Formula & Symmetry & Theory & Mass per unit volume [g/cc] & Cohesive energy (E_coh) [eV atom⁻¹] \\
\hline
KAsF6 & P-3, #147 & r2SCAN+rVV10 & 2.86 & 3.82 \\